Q: What does r²SCAN give for V5Cr6Mn (Cmmm)?
A: The field gradient Vzz (Mn) is -0.25 ×10²¹ V/m², the field gradient's asymmetry (Mn) is 0.20, the quadrupole coupling size (Mn) is 2.00 MHz and the highest NQR line (Mn) is 0.594 MHz.

Q: What does r2SCAN + SOC give for tetragonal FrCaP (#129)?
A: The valence spin splitting is 0.00 meV, the valence spin splitting coefficient α is 0.00 eV Å, the conduction spin splitting is 0.00 meV and the conduction spin splitting coefficient α is 0.00 eV Å.

Task: estimate the r²SCAN result for NbMnGa (Imma).
Answer: shear modulus 103 GPa, Young's modulus 248 GPa, Poisson ratio 0.21, density 7.95 g/cm³, hydrostatic bulk modulus 142 GPa and universal anisotropy index 0.02

Q: What does r²SCAN give for orthorhombic ScZnGaSn (#47)?
A: The electrons per atom (filled shells, Sc 3d) is 2.2, the band centre from the Fermi level (filled shells, Sc 3d) is -2.14 eV, the electrons per atom (filled shells, Zn 3d) is 10, the band centre from the Fermi level (filled shells, Zn 3d) is -7.75 eV, the electrons per atom (filled shells, Ga 4s) is 1.3 and the band centre from the Fermi level (filled shells, Ga 4s) is -6.36 eV.

Task: estimate the r2SCAN+rVV10 result for CuPuH2Cl8 (P-1).
Answer: electron mass (at 17° from b) 3.6 m_e and electron mass (at 18° from the normal to the bc plane) 10 m_e

Q: What does r²SCAN give for Ca3Zn2Al9 (Immm)?
A: The interband ε2 (0.5 eV) is 92, the interband ε2 (0.75 eV) is 64, the interband ε2 (1 eV) is 39, the interband ε2 (1.25 eV) is 31, the interband ε2 (1.5 eV) is 30 and the interband ε2 (2 eV) is 31.

Task: estimate the r²SCAN result for orthorhombic LaInAl (#62).
Answer: plasma frequency 2.68 eV, rms Fermi velocity 3.93 ×10⁵ m/s, resistivity times mean free path 28.4 ×10⁻¹⁶ Ω m², lowest plasma frequency 2.63 eV, highest plasma frequency 2.76 eV and resistivity times mean free path along best axis 27.2 ×10⁻¹⁶ Ω m²

Task: estimate the r²SCAN result for monoclinic Cs₂Hg(CO₃)₂ (#12).
Answer: volume 18.5 Å³ per atom

Task: estimate the r²SCAN result for SrCaYBiO6 (P-4n2).
Answer: electrons per atom (filled shells, Y 4d) 1.3, band centre from the valence band top (filled shells, Y 4d) -2.23 eV, electrons per atom (filled shells, Bi 6s) 0.9, band centre from the valence band top (filled shells, Bi 6s) -8.13 eV, electrons per atom (filled shells, Bi 6p) 1.1 and band centre from the valence band top (filled shells, Bi 6p) -3.63 eV

Q: What does r²SCAN give for cubic Ti₄FeNi (#216)?
A: The electrons per atom (filled shells, Ti 3d) is 2.9, the band centre from the Fermi level (filled shells, Ti 3d) is -1.62 eV, the electrons per atom (filled shells, Fe 3d) is 6.8, the band centre from the Fermi level (filled shells, Fe 3d) is -2.39 eV, the electrons per atom (filled shells, Ni 3d) is 8.8 and the band centre from the Fermi level (filled shells, Ni 3d) is -2.75 eV.

Task: estimate the r²SCAN result for monoclinic Sc₃CoAl (#12).
Answer: elastic constant (C46) 15.0 GPa

Q: What does r²SCAN give for NaAgNpS3 (P21/m)?
A: The hole mass (along b) is 1.0 m_e and the hole mass (at 2° from [101]) is 32 m_e.

Q: What does r²SCAN give for tetragonal Mg₅Ni₄Cu (#123)?
A: The formation energy is -0.08 eV per atom.

Q: What does r2SCAN+rVV10 give for trigonal Sn₄AsTe₇ (#164)?
A: The unscreened plasma energy of free electrons is 2.69 eV, the least unscreened plasma energy over polarisations is 2.02 eV, the lowest plasmon is 15.82 eV, the sunlight absorbed by an opaque piece is 43 %, the daylight through a 10 nm film is 16 % and the width of hyperbolic range is 0.00 eV.

Task: estimate the r2SCAN shifted to the HSE06 gap result for Ba2CaWO6 (I4/m).
Answer: refractive index at 589 nm (across c) 2.10 and refractive index at 589 nm (along c) 2.11

Q: What does r²SCAN give for TaNb2Si6 (C222)?
A: The states at the Fermi level is 0.33 per eV per atom.

Task: estimate the r2SCAN+rVV10 result for monoclinic C₃H₇O₅P (#14).
Answer: distance to the next valence band 0.00 eV

Task: estimate the r²SCAN result for rhombohedral Co₃RhS₆ (#148).
Answer: volume 15.5 Å³ per atom

Task: estimate the r²SCAN result for tetragonal Ba₂ScPd₇P₃ (#119).
Answer: states at the Fermi level 0.36 per eV per atom

Q: What does r²SCAN give for monoclinic V₆Mo₂Mn (#12)?
A: The quadrupole coupling size (Mn) is 4.68 MHz and the highest NQR line (Mn) is 1.40 MHz.

Task: estimate the r²SCAN result for monoclinic Co₂Ni₈Pt (#12).
Answer: nearest neighbours (Co–Ni) 2.43 Å, nearest neighbours (Ni–Ni) 2.43 Å and nearest neighbours (Ni–Pt) 2.53 Å

Task: estimate the r2SCAN+rVV10 result for monoclinic RbTlCdBr₄ (#11).
Answer: nearest neighbours (Cd–Br) 2.58 Å, nearest neighbours (Tl–Br) 3.35 Å and nearest neighbours (Rb–Br) 3.37 Å

Task: estimate the r²SCAN result for MoFe2Ni9 (P4/mmm).
Answer: reflectance (450 nm) 65 %, reflectance (550 nm) 67 %, reflectance (633 nm) 69 % and reflectance (650 nm) 69 %

Q: What does r2SCAN+rVV10 give for TlCuScSe3 (P21/m)?
A: The formation energy is -1.00 eV per atom.